Crystal, Space group, System, Method, Remark, γ_surf [J/m2]
TlGaTe2(301) surface, "I4/mcm, no. 140", -, r²SCAN+rVV10, -, 0.38
CsYCdSe3, Cmcm, (010) surface, r²SCAN+rVV10, -, 0.38
Rb2In2Te3Se(001) surface, "Fmm2, no. 42", -, r²SCAN+rVV10, -, 0.31
Tl3VO4(10-10) surface, "P6_3, no. 173", -, r2SCAN, -, 0.14
CuMnS2(10-11) surface, "R3m, no. 160", -, r2SCAN, -, 0.47
Ba2Sr2Ca2H7Cl4F(120) surface, "Pccm, no. 49", -, r2SCAN, -, 0.49
Cs3YRu4Si2P2, P4/nmm, "(001) surface, another cut", r²SCAN+rVV10, -, 0.13
RbAgZrSeS2, Cmcm, (152) surface, r²SCAN+rVV10, -, 0.49
Ca6RuPd2(0001) surface, "P-62m, no. 189", -, r2SCAN, -, 0.71
Cu2RhSiS4(102) surface, "I-42m, no. 121", -, r2SCAN, -, 0.44
KInB2N2(0001) surface, "P31m, no. 157", -, r2SCAN, -, 0.04
alpha-Cu2V2O7(210) surface, -, -, r2SCAN, may be polar, 0.59
WB2, Pmmn, (001) surface, r2SCAN, -, 3.18
Ta4PtZn2(20-21) surface, "P6_222, no. 180", -, r2SCAN, -, 2.47
MnSi, Pnma, (010) surface, r2SCAN, -, 1.62
Fe4AlB4, Immm, (121) surface, r2SCAN, -, 2.18